Calculated properties

B₄N₃P (space group R-3m, rhombohedral) (+3% shear strain between [1-100] and [11-20]) was studied in r2SCAN+D3(BJ) (remark: doubtful), where its hole mass (harmonic mean over directions) equals 1.031 m_e.
Within PBE, Sr₂ZrTiO₆ (space group Amm2, orthorhombic) (remark: doubtful) is found to have a hole mass (harmonic mean over directions) of 1.436 m_e.
Within WC, ZnPtF6 (space group R-3) (-0.5% uniaxial strain along [11-20]) (remark: doubtful) is found to have a hole mass (harmonic mean over directions) of 3.314 m_e.
Within PBEsol, LuScTa₂O₈ (space group Cm, monoclinic) is found to have a hole mass (harmonic mean over directions) of 2.678 m_e.
Within PBEsol, a two-dimensional structure of SnPt₃Se₈ is found to have a hole mass (harmonic mean over directions) of 0.577 m_e.
LiCoOSe (space group R3m, rhombohedral) (at 6 GPa) was studied in LDA (remark: doubtful), where its hole mass (harmonic mean over directions) equals 2.990 m_e.
Within PBEsol, LuAgAs4O12 (space group P-1) (remark: doubtful) is found to have a hole mass (harmonic mean over directions) of 2.303 m_e.
Within SCAN, ScAl₅N₆ (space group P3m1, trigonal) is found to have a hole mass (harmonic mean over directions) of 1.469 m_e.
Within RPBE, Ta₃NbO₁₀ (space group Cm, monoclinic) (+1.5% biaxial strain in the (100) plane) (remark: doubtful) is found to have a hole mass (harmonic mean over directions) of 2.087 m_e.
SnTiO₃ (space group Amm2, orthorhombic) (at 10 GPa) was studied in r2SCAN, where its hole mass (harmonic mean over directions) equals 0.426 m_e.
Within r2SCAN, Ba₄PdO₆ (space group R-3c, rhombohedral) (+1.6% biaxial strain in the (10-10) plane) is found to have a hole mass (harmonic mean over directions) of 1.408 m_e and a mean in-plane stress, positive in tension of 2.393 GPa.
Within PBEsol, CdZn₃S₄ (space group P3m1, trigonal) (+2% biaxial strain in the (0001) plane) is found to have a hole mass (harmonic mean over directions) of 0.446 m_e, an energy relative to the unstrained cell of 6.297 meV/atom and a mean in-plane stress, positive in tension of 2.538 GPa.